First-principles data

Within LAK, TiPt2CoSi4 (Pm) is found to have an average DOS within approximately ±0.2 eV of the Fermi level of 0.269 states/eV per atom.
CdMnO2 (R-3m) (at 10 GPa) was studied in DFT (r2SCAN) (remark: doubtful), where its average DOS within approximately ±0.2 eV of the Fermi level equals 0.070 states/eV per atom and its spin polarization P close to the Fermi level equals 87.48 %.
Within DFT (PBEsol), BaIn2SnO6 (P4/mmm) is found to have an average DOS within approximately ±0.2 eV of the Fermi level of 0.905 states/eV per atom.
AlInNSb (Pmm2) was studied in revPBE, where its average DOS within approximately ±0.2 eV of the Fermi level equals 0.285 states/eV per atom and its mean Fermi velocity ⟨vF⟩ equals 7.692 10⁵ m/s.